Calculated properties

## alpha-Ge3N4
the Wannier-Mott model (on r2SCAN's masses and permittivity) results
remark: by the Wannier-Mott model
computed binding energy of the exciton that the optical gap counts: 0.13 eV

## Ca2HgO3 [R-3m]
HSE06 results
volume: 16 Å³/atom

## LaMo2O6 [P21]
r2SCAN+U, with HSE06's ε∞ results
static permittivity: 24

## CuMgS3 [C2/c], gap: own, wavelength: 365, period: 100, width: 30, height: 150
r2SCAN, with independent particles results
film's refractive index n at 365 nm: 2.57
film's extinction coefficient k at 365 nm: 0.82